[r2SCAN meta-GGA] AlIr5 (Cmmm), iron dopant on an iridium site (site 1 of 3), 1 in 30: ΔE_sub = 0.1 eV
[HSE06 hybrid DFT] Ca4H12Rh3 (Im-3m), oxygen dopant on a hydrogen site (1-fold site), 1 in 24 (remark: doubtful): ΔE_sub = -3.5 eV
[rev-vdW-DF2] Mg2RuH4 (Cmcm), Na substituting for Mg, 1 in 16 (remark: doubtful: it includes the strain energy of another functional's geometry): ΔE_sub = 1.4 eV
[HSE06 hybrid DFT] La2LuO6Y (P21/c), strontium dopant on a lanthanum site, 1 in 8: ΔE_sub = 4.7 eV